Simulation summary

| compound | system | theory | remark | atomic s spin population ρs in the PAW sphere [electrons] | spin-up minus spin-down p occupancy of the atom's PAW sphere [electrons] | on-site d spin population (PAW sphere) [electrons] |
|---|---|---|---|---|---|---|
| amorphous InGaZnO4 of low density (4.75 g/cm³) | Zn atom (neighbours O at 1.90, 2.03 and 2.20 Å; H at 1.68 Å; nearest metal Zn at 2.68 Å; 1.68 Å from the defect) at an O vacancy holding one H (charge 0; as H on metal; the missing O was bonded to 2 In and 1 Zn; nearest metals In at 2.1 Å, Zn at 2.2 Å, In at 2.4 Å, Ga at 3.1 Å and Ga at 3.8 Å) | LAK on r2SCAN geometries | a learned potential made the glass; it may ionize in a larger cell; this form is never the stable one in HSE06 | 0.006 | 0.005 | 0.005 |